1. gallium zinc oxide (amorphous, 5 Ga per 1 Zn), H atom (neighbours Zn at 1.73 Å (which has 3 O), Ga at 1.81 Å (3 O); nearest O at 2.55 and 2.77 Å) at an O vacancy holding one H (charge 0; as H on metal; the missing O was bonded to 2 Ga and 1 Zn; nearest metals Ga at 1.6 Å, Ga at 1.9 Å, Zn at 2.3 Å, Ga at 3.0 Å and Ga at 3.3 Å): r2SCAN (remark: not checked against measurements; a learned potential made the glass; this form is never the stable one in HSE06) isotropic hyperfine constant A_iso of ¹H 273 MHz, ¹H HFCC (smallest-magnitude principal component) 267 MHz, ¹H hyperfine coupling tensor principal component (intermediate in magnitude) 268 MHz, ¹H hyperfine coupling tensor principal component (largest in magnitude) 283 MHz
2. monoclinic HfO2 (space group P21/c, No. 14), F at an interstitial site paired with a Nb-on-Hf substitution (F_i–Nb_Hf), charge +1, spin 1/2, about C1 symmetry, nucleus: Nb with 7 O at 1.90 to 2.28 Å, part of the defect, 3.88 Å from the atom with the most spin: PBEsol on HSE06 geometries (remark: transition-metal guests' couplings missed their lab check) isotropic part of the ⁹³Nb hyperfine tensor 0.92 MHz, anisotropic hyperfine constant b of ⁹³Nb (A∥ = a + 2b) 0.31 MHz